r2SCAN meta-GGA run on Lu2NiSn6 (Cmmm) finished: Im ε_inter at ħω = 0.5 eV = 60, Im ε_inter at ħω = 0.75 eV = 54, Im ε_inter at ħω = 1 eV = 34, Im ε_inter at ħω = 1.25 eV = 33, Im ε_inter at ħω = 1.5 eV = 34, Im ε_inter at ħω = 2 eV = 24
r2SCAN+U+rVV10 run on Cs2NaNiCl6 (P-3m1) finished: net magnetization = 0.10 Bohr magnetons per atom
r2SCAN shifted to the HSE06 gap run on Li4PN3 (Cc) finished: direct optical absorption onset E_onset at 1 μm⁻¹ = 4.21 eV, calculated absorption threshold measured from the band-gap energy = 0.73 eV, direct optical absorption onset E_onset at 10 μm⁻¹ = 5.07 eV, α_direct at λ = 589 nm = 0.00 per μm, photovoltaic efficiency limit of a 0.5 μm film from direct optical transitions = 0.0 %
r2SCAN+rVV10 run on Ba2HOBr (P3m1) finished: compression modulus = 39 GPa
r2SCAN meta-GGA run on ordered BaPt2Sn1.5Ge0.5 (P-4m2) finished: ρλ along the worst axis = 63.7 ×10⁻¹⁶ Ω m²
r2SCAN meta-GGA run on VPd9Au2 (P4/mmm) finished: rigidity modulus = 51.3 GPa, elastic modulus = 140 GPa, transverse contraction ratio = 0.37, theoretical density = 12.8 g/cm^3, B = 177 GPa, universal anisotropy factor A_U = 1.6
r2SCAN+U run on Co2Ti3Nb(PO4)6 (R3) finished: electron DOS effective mass = 17 mₑ, 300 K effective density of conduction-band states N_C = 1.8e+21 cm⁻³, ΔE to next CB (same spin) = 0.22 eV, hole effective mass m_h* = 33 mₑ, m_dh* = 12 mₑ, effective DOS N_v (T = 300 K) = 1.1e+21 cm⁻³
HSE06 hybrid DFT run on Li4P2O7 (C2/c) finished: calculated E_g = 7.55 eV
r2SCAN meta-GGA run on Sr2ZnRuO5 (Cmc21) finished: formation energy = -2.13 eV atom⁻¹
r2SCAN meta-GGA run on VMnRh2 (P4/mmm) finished: reflectivity at 450 nm = 66 %, reflectivity at 550 nm = 62 %, reflectivity at 633 nm = 60 %, reflectivity at 650 nm = 61 %
r2SCAN+rVV10 run on Tl2HfBr5Cl (I4mm) finished: mean atomic volume = 30.6 Å³/atom
r2SCAN+rVV10 run on 2H-LaBr2 (P63/mmc) finished: net magnetization = 0.00 Bohr magnetons per atom
r2SCAN shifted to the HSE06 gap run on Mg2InSbO6 (R3) finished: direct optical absorption onset E_onset at 1 μm⁻¹ = 4.26 eV, calculated absorption threshold measured from the band-gap energy = 0.19 eV, direct optical absorption onset E_onset at 10 μm⁻¹ = 4.99 eV, α_direct at λ = 589 nm = 0.00 per μm, photovoltaic efficiency limit of a 0.5 μm film from direct optical transitions = 0.0 %
r2SCAN+rVV10 run on C4H5N5O2 (P21/c) finished: NN H–O separation = 0.97 Å, NN H–N separation = 1.02 Å, NN C–N separation = 1.15 Å, NN C–O separation = 1.24 Å, nearest-neighbour N–N distance = 1.32 Å
HSE06 hybrid DFT run on CsCaPmBr6 (P-31c) (remark: 4f levels left out) finished: calculated min. direct gap = 5.75 eV
r2SCAN meta-GGA run on Sr2GaTcO6 (Fm-3m) finished: ⟨V_Bader⟩(Sr) = 15.5 Å^3, ⟨V_Bader⟩(Ga) = 6.5 Å^3, ⟨V_Bader⟩(Tc) = 9.3 Å^3, ⟨V_Bader⟩(O) = 12.1 Å^3
r2SCAN shifted to the HSE06 gap run on CaTi4O9 (P4/n) finished: static index of refraction (electronic only) = 2.02, high-frequency dielectric constant ε_∞ = 4.09, n at 589 nm = 2.07, long-wavelength Δn = 0.253, birefringence (λ = 589 nm) = 0.266, Abbe number = 33
r2SCAN meta-GGA run on AgP3O8 (C2/m) finished: average electron effective mass = 0.56 mₑ
r2SCAN meta-GGA run on Hf4AuGeN2 (P-6m2) finished: main component V_zz of the EFG tensor at Ge = -17.3 ×10²¹ V/m², asymmetry parameter η of the Ge EFG tensor = 0.00, modulus of the germanium nuclear quadrupole coupling e²Qq/h = 82.0 MHz, max. NQR freq. (Ge) = 13.7 MHz, main component V_zz of the EFG tensor at N = -0.50 ×10²¹ V/m², asymmetry parameter η of the N EFG tensor = 0.00
HSE06 hybrid DFT run on HfS2Cl2 (C2/m) finished: calculated min. direct gap = 2.55 eV, calculated energy gap including spin-orbit interaction = 2.55 eV, calculated smallest same-k valence-to-conduction gap with SOC = 2.55 eV
HSE06 hybrid DFT run on weberite-type Gd3NbO7 (C2221) finished: calculated min. direct gap = 4.58 eV
r2SCAN+rVV10 run on C14H12CuN6NiO2 (C2/c) finished: main component V_zz of the EFG tensor at Cu = -14.8 ×10²¹ V/m², asymmetry parameter η of the Cu EFG tensor = 0.28, modulus of the copper nuclear quadrupole coupling e²Qq/h = 78.9 MHz, max. NQR freq. (Cu) = 40.0 MHz, main component V_zz of the EFG tensor at Ni = -4.88 ×10²¹ V/m², asymmetry parameter η of the Ni EFG tensor = 0.00
r2SCAN+U shifted to the HSE06 gap run on LiCrAs2O7 (C2) finished: static index of refraction (electronic only) = 1.82, high-frequency dielectric constant ε_∞ = 3.31, n at 589 nm = 1.85, long-wavelength Δn = 0.052, birefringence (λ = 589 nm) = 0.053, Abbe number = 43
r2SCAN meta-GGA run on BaAl2 (Fd-3m) (remark: metallic, and in good metals electrons carry most of the heat) finished: electronic part of the thermal conductivity at 300 K derived from the electrical resistivity via the W–F law = 23 W/(m K), Pugh ratio (K/G) = 1.33, longitudinal sound velocity = 4.64 km/s, speed of sound (transverse waves) = 2.85 km/s, mean sound speed = 3.14 km/s, T_D = 317 K, minimum lattice thermal conductivity = 0.66 W/(m K)